{"compound": "initially clean Al(111) with 3.6 Cl atoms added per nm²", "system": "recoil ejection of AlCl from the surface, kick along the outward normal to the group fragment of 1 Al and 1 Cl as a whole with ligands that it shared with its neighbours, which has 8 Al-Al and 1 Cl-Al bonds to the surface and whose Al lies 3.55 Å below the highest atom, 0.83 nm² cell at 0 K, one trajectory after a recoil of 4.001 eV", "method": "r²SCAN molecular dynamics", "rise of the fragment of 1 Al and 1 Cl (at 15.56 fs) [Å]": 0.54, "rise of the fragment of 1 Al and 1 Cl (at 31.5 fs) [Å]": 1.05, "rise of the fragment of 1 Al and 1 Cl (at 47.99 fs) [Å]": 1.52, "rise of the fragment of 1 Al and 1 Cl (at 69.96 fs) [Å]": 2.05, "rise of the fragment of 1 Al and 1 Cl (at 93.29 fs) [Å]": 2.52, "rise of the fragment of 1 Al and 1 Cl (at 124.46 fs) [Å]": 3.03}